alpha-quartz germanium oxide, Mg substituting for Ge (Mg_Ge), charge -2, atom: Ge with 4 O at 1.69 to 1.79 Å, 3.2 Å from the defect by PBEsol ΔSCF on r²SCAN geometries (remark: such values missed their lab check) -> Ge 2p core-level shift relative to the perfect crystal -1.79 eV
rutile titania, Ti vacancy defect (Vac_Ti), net charge 0, spin quantum number 1, approx. C1 local symmetry by r²SCAN on HSE06 geometries (remark: such values missed their lab check; the state is in doubt; not corrected for spin contamination) -> ZFS parameter D (spin-spin only) 54323 MHz, magnitude of the spin-spin contribution to the fine-structure parameter E 456 MHz
a-In–Ga–Zn–O with cation ratio In:Ga:Zn = 1:2:1, O atom (bonded to 1 In, 1 Ga and 2 Zn; 3.18 Å from the defect) at an O vacancy holding two H (charge +2; as one H on metal and a hydroxyl; the missing O was bonded to 1 In, 2 Ga and 1 Zn; nearest metals Zn at 1.8 Å, In at 2.0 Å, Ga at 2.4 Å, Ga at 2.8 Å and Ga at 3.2 Å) by LAK on r²SCAN geometries (remark: such values missed their lab check; a learned potential made the glass; includes a lasting rearrangement of the glass) -> oxygen-17 quadrupolar coupling C_Q 2.40 MHz
Nb2LaRb2O7 (space group Cmcm), r2SCAN-relaxed structure, c < b < a by HSE06 + Boltzmann transport with a constant mean free path (remark: the same calculation in r2SCAN missed its lab check; the mean Hall coefficient's sign depends on the scattering that is assumed; may not be converged; so anisotropic that a polycrystal's value can lie far from the mean; numerically unsure, as it hardly conducts in one direction) -> low-field Hall coefficient R0 for H ∥ a at T = 295 K -11.4 ×10⁻¹⁰ m³/C, normal Hall coefficient at 295 K (low field along b, negative for n-type conduction) -11.6 ×10⁻¹⁰ m³/C, normal Hall coefficient at 295 K in a weak magnetic field parallel to c (negative for n-type conduction) -9.99 ×10⁻¹⁰ m³/C, ordinary Hall coefficient R0 in the weak-field limit at 295 K, averaged over directions (negative for electron-like carriers) -11.0 ×10⁻¹⁰ m³/C
bare Cu(111) surface, reaction C4H9S* + NH3 → BuSH + NH2* at a full inhibitor layer of butanethiol (bound by BuSH → C4H9S* + ½ H2; 6.1 per nm²), lateral cell area 1.48 nm², under 10 Pa of gas by transition-state theory on optB88-vdW//r²SCAN+rVV10 (remark: r2SCAN+rVV10 missed its lab check on layers' densities and losses; a higher saddle may lie on the way; other bonds change too) -> log10 of the site-normalised net rate (s⁻¹) at 150 °C, parallel reactions not considered -20.9, log10 of the site-normalised net rate (s⁻¹) at 250 °C, parallel reactions not considered -15.7, log10 of the site-normalised net rate (s⁻¹) at 350 °C, parallel reactions not considered -12.3, log10 of the site-normalised net rate (s⁻¹) at 450 °C, parallel reactions not considered -9.9
polar o-phase of ZrO2 (space group Pca2_1) doped with Nb at 12.5% of cation sites and charge-balanced by vacancies on 3.12% of cation sites, σ = 0, Zr27Nb4O64 SQS (one configuration), monodomain, direction 1 = longest axis, direction 3 = +P defined from the fluorite structure by DFT-r2SCAN (remark: not checked against measurements) -> stiffness coefficient C11 269 GPa, stiffness coefficient C22 335 GPa, stiffness coefficient C33 338 GPa, stiffness coefficient C23 103 GPa, stiffness coefficient C13 67 GPa, stiffness coefficient C12 92 GPa
decomposition of SiH2Cl2* to SiH2Cl* + Cl* on the Co/Si termination of CoSi(100) in the presence of preadsorbed cobalt (20.5 atoms/nm²), surface cell area 1.17 nm² by harmonic transition-state theory on optB88-vdW//rev-vdW-DF2 (remark: the same calculation in rev-vdW-DF2 missed its lab check on clean surfaces' barriers; an adsorbed state may be short-lived; the saddle is mainly another motion than the bond's breaking; further bonds break past the saddle) -> log₁₀(k_−1/s⁻¹), reverse step, per site with θ = 1 for each reacting adsorbate, T = 300 °C -7.3
a free-standing (011) film of 8 cation layers cut from polar orthorhombic (Pca21) Hf0.5Zr0.5O2, polar axis c, Hf and Zr in alternate planes, with 4 H2O taken up on each face per 37 Å² cell by r²SCAN+rVV10 (remark: not checked against measurements) -> average bond length d_avg in cation layer 1 counted from the face on the positive side of the polarization 2.122 Å, average bond length d_avg in cation layer 2 counted from the face on the positive side of the polarization 2.138 Å, average bond length d_avg in cation layer 3 counted from the face on the positive side of the polarization 2.127 Å, average bond length d_avg in cation layer 4 counted from the face on the positive side of the polarization 2.128 Å, average bond length d_avg in cation layer 5 counted from the face on the positive side of the polarization 2.121 Å, average bond length d_avg in cation layer 6 counted from the face on the positive side of the polarization 2.132 Å